First-principles data

cubic CsPbCl3(110)/cubic CdS(110) junction; r2SCAN+rVV10; interfacial work of separation: 0.42 J m-2; shortest interatomic distance across the interface: 2.62 Å; interface dipole Δ: -0.77 eV